First-principles data

| Crystal | Space group | Case | Functional | Remark | Result |
|---|---|---|---|---|---|
| SrScPt2In | I-4m2 | - | optB88-vdW | - | DOS near E_F (about ±0.4 eV) 0.668 states/eV per atom |
| Sc4RhPd2Au | R-3m | Pd_Au× defect, 32-atom simulation cell | DFT-r2SCAN | - | DOS near E_F (about ±0.4 eV) 0.601 states/eV per atom |
| HgZn3STe3 | Amm2 | Zn_Hg× defect, 32-atom cell, μ_i = μ_i(pure element) | DFT-HSE06 | - | E_f -0.83 eV |
| Ti2Ni | Fd-3m | Nb substituting for Ti (6-fold site), 1 in 16 | rev-vdW-DF2 | - | DOS near E_F (about ±0.4 eV) 1.481 states/eV per atom |
| dihafnium sulfide | P63/mmc | Pd_Hf defect, sublattice concentration 1/16 | DFT-r2SCAN | - | DOS near E_F (about ±0.4 eV) 0.419 states/eV per atom |
| ordered Hf0.5Zr0.5N | P321 | - | DFT-r2SCAN | - | DOS near E_F (about ±0.4 eV) 0.508 states/eV per atom; ΔH_mix relative to ZrN (P-62m) and HfN (P-62m) 3.870 meV/atom |
| (101)-oriented Cr2Fe5 surface | I4/mmm | 8.4 Å slab | DFT-PBEsol | doubtful | γ_surf 3.21 J/m^2 |
| MgVN2 | R-3m | - | mBEEF | - | theoretical E_gap 0.00 eV |